Computed values

GaIn6As5Sb2 (space group R3m) was studied in PET-MAD-S 1.6 (machine-learned potential), where its lowest optical phonon at the zone centre (negative if imaginary) equals 22.87 cm⁻¹. titanium orthosilicate (space group Cmmm) (under biaxial strain of +2% in the (001) plane) was studied in MACE-MPA-0+D3(BJ) (machine-learned potential), where its lowest optical phonon at the zone centre (negative if imaginary) equals 175.9 cm⁻¹. Within PBE+D3(BJ), ZrS2 (space group P-3m1) is found to have a lowest optical phonon at the zone centre (negative if imaginary) of 157.2 cm⁻¹. Within PET-MAD-S 1.6 (machine-learned potential), Pb$_2$SnCd$_2$Se$_5$ (space group R3m) is found to have a lowest optical phonon at the zone centre (negative if imaginary) of 32.77 cm⁻¹.